orthorhombic SiTe (Cmc2₁)
functional: r²SCAN+rVV10
electrons per atom (filled shells, Si 3p): 2.6
electrons per atom (filled shells, Te 5s): 1.8
band centre from the valence band top (filled shells, Te 5s): -11.22 eV
electrons per atom (filled shells, Te 5p): 4.2
band centre from the valence band top (filled shells, Te 5p): -2.79 eV

monoclinic Ca₂Pt₂Au (C2/c)
functional: DFT-r2SCAN
unscreened plasma energy of free electrons: 3.43 eV
least unscreened plasma energy over polarisations: 2.97 eV
lowest plasmon: 10.69 eV
sunlight absorbed by an opaque piece: 48 %
daylight through a 10 nm film: 30 %
width of hyperbolic range: 0.00 eV

monoclinic ordered SrSe₀.₂S₀.₈ (C2/m)
functional: r²SCAN+rVV10 shifted to the HSE06 gap
refractive index at long wavelengths: 2.10
electronic permittivity: 4.40
refractive index at 589 nm: 2.18
birefringence at long wavelengths: 0.001
birefringence at 589 nm: 0.001
Abbe number: 18

tetragonal NiRhPtZn (I-4m2)
functional: r²SCAN with spin–orbit coupling
magnetic anisotropy constant: -2.71 MJ/m³
magnetic anisotropy energy: -0.45 meV per magnetic atom
spin magnetisation: 0.37 T

monoclinic LiAgPdF₅ (C2/c)
functional: DFT-r2SCAN
formation energy: -1.84 eV/atom

hexagonal RaThN₂ (P6₃/mmc)
functional: DFT-r2SCAN
calculated band gap: 0.71 eV

monoclinic Sb₃O₄Cl (P2/c)
functional: r²SCAN shifted to the HSE06 gap
onset of direct absorption at 1 per μm: 4.18 eV
calculated onset above band gap: 0.26 eV
onset of direct absorption at 10 per μm: 4.36 eV
direct absorption at 589 nm: 0.00 per μm
efficiency of an ideal solar cell 0.5 μm thick by direct absorption: 0.0 %

monoclinic ordered Cs₀.₅K₀.₅TlBr₂ (P2/m)
functional: r²SCAN+rVV10
mean Bader basin volume (Cs): 38.4 Å³
mean Bader basin volume (K): 23.4 Å³
mean Bader basin volume (Tl): 34.1 Å³
mean Bader basin volume (Br): 44.2 Å³